Crystal; Symmetry; Case; Functional; Remark; Result
TaW3S2Se6; Pm; +1.5% uniaxial strain along [001], other dimensions held; PBE+D3(BJ); -; "mean density of states in a window of roughly ±0.4 eV centred on E_F 0.255 states/eV per atom; energy relative to the unstrained structure 0.755 meV atom⁻¹; uniaxial stress σ (positive in tension) 0.973 GPa"
Co₃Ni₂Si₁₀; C2/m; -2% uniaxial deformation along [001]; DFT (PBE); -; "mean density of states in a window of roughly ±0.4 eV centred on E_F 0.228 states/eV per atom; energy relative to the unstrained structure 4.519 meV atom⁻¹; uniaxial stress σ (positive in tension) -5.562 GPa"
Rh₅CoAl₆; Cmmm; -; DFT (r2SCAN); doubtful; mean density of states in a window of roughly ±0.4 eV centred on E_F 0.293 states/eV per atom
PdNiGeSi; Pm; -; r2SCAN+rVV10; -; mean density of states in a window of roughly ±0.4 eV centred on E_F 0.271 states/eV per atom